With r2SCAN+rVV10, we obtain for the reaction O-H* + Mo(NtBu)2(NMe2)2 → O-Mo(NtBu)2(NMe2)* + HNMe2 (Mo(NtBu)2(NMe2)2 = bis(tert-butylimido)bis(dimethylamido)molybdenum) at a full inhibitor layer of acetic acid (bound by AcOH + OH* → C2H3O2* + H2O; 3.4 per nm²) on a-SiO2 slab with 4.1 surface OH per nm² (1.45 nm² cell) (remark: an unconfirmed saddle; one patch of a glass that a learned potential made; the slab has a lower form) a q_B(reacting O, TS) from Bader charge analysis of -1.52 e, a q_B(reacting H, TS) from Bader charge analysis of 0.60 e, a q_B(reacting Mo, TS) from Bader charge analysis of 2.29 e and a q_B(reacting N, TS) from Bader charge analysis of -1.16 e.